Simulation summary

Crystal; System; Theory; Tilt of the defect P atom's oscillation direction away from the c-axis [deg]
4H-SiC; chlorine–phosphorus complex (Cl_C–P_C), 4H polytype, charge 0, Cs symmetry, local vibrational mode: the 2nd highest of 3, in a phonon gap; r2SCAN meta-GGA; 64